Computed values

We ran DFT-PBEsol on InAlO$_3$ [R3c, #161] and found that its bulk modulus is 181 GPa.
We ran PET-OMat-S (machine-learned potential) on In2Ga2AlPAs4 [Cm] and found that its bulk modulus is 58 GPa.